[HSE06 with spin-orbit coupling where it matters, averaged at 300 K, over all directions] AgAl₂AsS₂ (Cmc2₁): direction-averaged hole mass from HSE06 = 0.48 m₀
[HSE06 with spin-orbit coupling where it matters, averaged at 300 K, over all directions] monoclinic gallium(III) sulfide, carriers: holes: direction-averaged hole mass from HSE06 = 1.25 m₀
[HSE06 with spin-orbit coupling where it matters, averaged at 300 K, over all directions] CaAl₂Te₄ (I422): direction-averaged hole mass from HSE06 = 0.52 m₀
[HSE06 with spin-orbit coupling where it matters, averaged at 300 K, over all directions] Cu₂HgSiTe₃S (Cm): direction-averaged hole mass from HSE06 = 0.31 m₀
[HSE06 with spin-orbit coupling where it matters, averaged at 300 K, over all directions] SrAl₂Te₄ (P4/nbm), carriers: holes: direction-averaged hole mass from HSE06 = 0.56 m₀
[HSE06 with spin-orbit coupling where it matters, averaged at 300 K, over all directions] IrSbS (Pca2₁), carriers: holes: direction-averaged hole mass from HSE06 = 0.79 m₀
[HSE06 with spin-orbit coupling where it matters, averaged at 300 K, over all directions] Ca₂Ag₄Sn₃GeCl₁₆ (P1), carriers: holes: direction-averaged hole mass from HSE06 = 0.66 m₀
[HSE06 with spin-orbit coupling where it matters, averaged at 300 K, over all directions] TmAuS₂ (Pnma) (remark: without spin-orbit coupling): direction-averaged hole mass from HSE06 = 0.87 m₀
[HSE06 with spin-orbit coupling where it matters, averaged at 300 K, over all directions] Hf₂N₂Te (Immm), carriers: holes: direction-averaged hole mass from HSE06 = 0.66 m₀
[HSE06 with spin-orbit coupling where it matters, averaged at 300 K] CuAlTe2 (P21/c), carriers: holes: direction-averaged hole mass from HSE06 = 0.67 m₀
[HSE06 with spin-orbit coupling where it matters, averaged at 300 K, over all directions] ZnBe3Se4 (Pm): direction-averaged hole mass from HSE06 = 0.55 m₀
[HSE06 with spin-orbit coupling where it matters, averaged at 300 K, over all directions] AgMgBeAlTe₄ (I-4): direction-averaged hole mass from HSE06 = 0.59 m₀